First-principles data

crystal & case & theory & remark & electron affinity χ [eV] \\
\hline
SnSe2 & sheet, +3% biaxial strain in its plane & DFT-PBE & - & 5.62 \\
SnBiSbS4 & sheet & DFT-r2SCAN & doubtful & 5.18 \\